Calculations on monoclinic titanium orthosilicate (TiSiO4) (C2, monoclinic) (uniaxial [001] strain of +3%) with DFT-PBEsol yield an energy relative to the unstrained cell of 3.121 meV/atom and a uniaxial stress, positive in tension of 2.322 GPa.